Compound  System  Method  Remark  (0/-1) charge transition level above the VBM of amorphous In3GaZn2O8 [eV]
Ga substituting for Hf near the a-HfO2/a-In3GaZn2O8 interface  site in the amorphous In3GaZn2O8 film, 0.1 Å off interface 1, CN = 6 (O)  HISS  one site in one model; a metastable level in HSE06; the same calculation in HSE06 missed its lab check  1.32